DFT results

monoclinic V4AgAuS8 (Cm), at 3 gigapascals by HLE17 → density of states within about 0.4 eV of the Fermi level 0.633 states/eV per atom
trigonal NiTi (P31m) by DFT-PBEsol → density of states within about 0.4 eV of the Fermi level 1.171 states/eV per atom, largest spin moment on one atom 0.003 μB